Calculated properties

formula; case; theory; remark; transition level above valence band of orthorhombic Hf0.5Zr0.5O2 (+2/+1) [eV]; transition level above valence band of orthorhombic Hf0.5Zr0.5O2 (+1/0) [eV]
V_O–S complex near the o-Hf₀.₅Zr₀.₅O₂(100)/a-SiO₂ interface; 0.3 Å into the orthorhombic Hf0.5Zr0.5O2 from interface 1; DFT-r2SCAN; "one site in one model; a metastable level in HSE06; the same calculation in HSE06 missed its lab check"; 2.09; 1.47